First-principles data

orthorhombic Li3PS4 (Pmn21)
functional: r2SCAN+rVV10
bulk modulus: 36 GPa

orthorhombic La3Pd2Cu9 (Immm)
functional: r2SCAN+rVV10
bulk modulus: 102 GPa

orthorhombic Y3Mg2Ru (Cmmm)
functional: DFT (r2SCAN)
bulk modulus: 56 GPa

cubic ScTe (Fm-3m)
functional: r2SCAN+rVV10
bulk modulus: 70 GPa

ScNi3Ga2 (P63/mmc)
functional: DFT (r2SCAN)
bulk modulus: 147 GPa

hexagonal Sc2Fe3Si (P63/mmc)
functional: DFT (r2SCAN)
bulk modulus: 126 GPa

hexagonal Sc3Hf2Sb3 (P63/mcm)
functional: r2SCAN+rVV10
bulk modulus: 99 GPa

orthorhombic BiCrO3
functional: r2SCAN+U
bulk modulus: 191 GPa

orthorhombic ZrSnO4 (Cmmm)
functional: r2SCAN+rVV10
bulk modulus: 214 GPa

La2Cu(SeO3)4 (P21/c)
functional: DFT (r2SCAN)
bulk modulus: 52 GPa

rhombohedral PbSn4Te5 (R-3m)
functional: r2SCAN+rVV10
bulk modulus: 46 GPa

SrBi2 (P21/m)
functional: r2SCAN+rVV10
bulk modulus: 34 GPa

BaRuO4 (P21/c)
functional: DFT (r2SCAN)
bulk modulus: 49 GPa

monoclinic VPd15B8 (Cm)
functional: DFT (LDA)
bulk modulus: 216 GPa

tetragonal RhCu4 (I4/m)
functional: DFT (r2SCAN)
bulk modulus: 182 GPa

cubic Gd3Co4Ge4 (I-43m)
functional: DFT (r2SCAN)
bulk modulus: 112 GPa

La2FeGaO6 (P21/c)
functional: DFT (r2SCAN)
bulk modulus: 177 GPa

Ta2Ir3B5 (Imm2)
functional: DFT (r2SCAN)
bulk modulus: 304 GPa

monoclinic RbCrV2O7 (P2/c)
functional: r2SCAN+rVV10
bulk modulus: 77 GPa

orthorhombic Ho3AsS2 (Immm)
functional: r2SCAN+rVV10
bulk modulus: 101 GPa

orthorhombic TaNb (Cmmm)
functional: r2SCAN+rVV10
bulk modulus: 193 GPa

monoclinic In2Ga4O9 (C2/m)
functional: DFT-PBEsol
bulk modulus: 151 GPa

tetragonal Li2LaCu4 (I4/mmm)
functional: DFT (r2SCAN)
bulk modulus: 64 GPa

hexagonal La12HfNi23Rh36 (P-6m2)
functional: DFT (r2SCAN)
bulk modulus: 173 GPa

Na6In5SnSb6 (P31m)
functional: DFT (r2SCAN)
bulk modulus: 29 GPa

monoclinic Nb2S3 (P21/m)
functional: r2SCAN+rVV10
bulk modulus: 94 GPa

Li2Sr2Zn15 (R-3m)
functional: DFT (r2SCAN)
bulk modulus: 66 GPa

orthorhombic TiV2Si6 (C222)
functional: DFT (r2SCAN)
bulk modulus: 175 GPa

monoclinic Ag3InF7 (Cm)
functional: r2SCAN+rVV10
bulk modulus: 63 GPa

tetragonal LaCu4Al2 (I4/mmm)
functional: DFT (r2SCAN)
bulk modulus: 108 GPa

orthorhombic ZrTi3N4 (Cmmm)
functional: DFT-PBEsol
bulk modulus: 288 GPa

orthorhombic NaAg7Cr8Zr8S32 (Fmm2)
functional: DFT (r2SCAN)
bulk modulus: 77 GPa